{"formula": "the gas-phase ion-pair formation e⁻ + SiHI2 → SiI2⁺ + H⁻ + e⁻", "xc": "PBE0-D3(BJ)//ωB97X-D3(BJ)", "remark": "not checked against measurements", "minimum energy thermochemically required for the reaction at 0 K [eV]": 10.14}
{"formula": "gas-phase ion-pair formation e⁻ + Hf(vinyl)Cl3 → Hf(vinyl)Cl2⁺ + Cl⁻ + e⁻", "xc": "B2GP-PLYP-D3(BJ)//ωB97X-D3(BJ)", "remark": "not checked against measurements", "minimum energy thermochemically required for the reaction at 0 K [eV]": 8.70}
{"formula": "gas-phase dissociative ionization e⁻ + AlCl3(SMe2) → AlCl3⁺ + Me2S + 2 e⁻", "xc": "CCSD(T)//ωB97X-D3(BJ)", "remark": "not checked against measurements", "minimum energy thermochemically required for the reaction at 0 K [eV]": 12.77}
{"formula": "gas-phase negative ion formation via e⁻ + Si(CF3)Cl3 → Si(CF3)Cl2 + Cl⁻", "xc": "ωB97M-V//ωB97X-D3(BJ)", "remark": "not checked against measurements", "minimum energy thermochemically required for the reaction at 0 K [eV]": 1.22}
{"formula": "the gas-phase dissociative ionization e⁻ + FeCp(SiH3)(CO) → FeCp(CO) + SiH3⁺ + 2 e⁻", "xc": "PBE0-D3(BJ)//ωB97X-D3(BJ)", "remark": "not checked against measurements", "minimum energy thermochemically required for the reaction at 0 K [eV]": 10.12}
{"formula": "gas-phase dissociative electron attachment e⁻ + Hf(MeCp)2(OMe) → Hf(MeCp)2 + OCH3⁻", "xc": "B2GP-PLYP-D3(BJ)//ωB97X-D3(BJ)", "remark": "not checked against measurements; a ground state's spin is unsure", "minimum energy thermochemically required for the reaction at 0 K [eV]": 3.70}
{"formula": "WF2Cl + Cl⁺ + 2e⁻ channel in the electron ionization of gas-phase WF2Cl2", "xc": "PBE0-D3(BJ)//ωB97X-D3(BJ)", "remark": "not checked against measurements", "minimum energy thermochemically required for the reaction at 0 K [eV]": 16.70}
{"formula": "dissociative electron capture by gaseous CF2Br to give CF2⁻ and atomic bromine", "xc": "B2GP-PLYP-D3(BJ)//ωB97X-D3(BJ)", "remark": "not checked against measurements", "minimum energy thermochemically required for the reaction at 0 K [eV]": 1.19}
{"formula": "the gas-phase dissociative electron attachment e⁻ + CClI3 → CClI2 + I⁻", "xc": "ωB97M-V//ωB97X-D3(BJ)", "remark": "not checked against measurements", "minimum energy thermochemically required for the reaction at 0 K [eV]": -1.38}
{"formula": "the gas-phase ion-pair formation e⁻ + PH(NMe2) → PH⁻ + NMe2⁺ + e⁻", "xc": "PBE0-D3(BJ)//ωB97X-D3(BJ)", "remark": "not checked against measurements; a ground state's spin is unsure; the ion is taken intact, though it has a lower isomer", "minimum energy thermochemically required for the reaction at 0 K [eV]": 10.61}
{"formula": "the gas-phase dissociative electron attachment e⁻ + iBu → iPr⁻ + CH2", "case": "parent molecule: isobutyl radical", "xc": "r2SCAN-D4//ωB97X-D3(BJ)", "remark": "not checked against measurements", "minimum energy thermochemically required for the reaction at 0 K [eV]": 4.23}
{"formula": "gas-phase dissociative electron attachment e⁻ + InBr3(NCMe) → InBr2(NCMe) + Br⁻", "case": "NCMe: acetonitrile", "xc": "PBE0-D3(BJ)//ωB97X-D3(BJ)", "remark": "not checked against measurements", "minimum energy thermochemically required for the reaction at 0 K [eV]": 0.12}
{"formula": "F⁻ formation from gaseous WF4(NH2) by electron-induced ion-pair dissociation, leaving WF3(NH2)⁺", "xc": "r2SCAN-D4//ωB97X-D3(BJ)", "remark": "not checked against measurements", "minimum energy thermochemically required for the reaction at 0 K [eV]": 9.78}
{"formula": "gas-phase negative ion formation via e⁻ + RuOI2 → RuOI + I⁻", "xc": "PBE0-D3(BJ)//ωB97X-D3(BJ)", "remark": "not checked against measurements; a ground state's spin is unsure", "minimum energy thermochemically required for the reaction at 0 K [eV]": -0.55}
{"formula": "the gas-phase dissociative electron attachment e⁻ + TaCl4(OiPr) → TaCl4⁻ + OiPr", "xc": "B2GP-PLYP-D3(BJ)//ωB97X-D3(BJ)", "remark": "not checked against measurements; a ground state's spin is unsure", "minimum energy thermochemically required for the reaction at 0 K [eV]": 2.70}
{"formula": "gas-phase ion-pair formation e⁻ + GeH2(iBu) → GeH(iBu)⁺ + H⁻ + e⁻", "xc": "CCSD(T)//ωB97X-D3(BJ)", "remark": "not checked against measurements", "minimum energy thermochemically required for the reaction at 0 K [eV]": 9.65}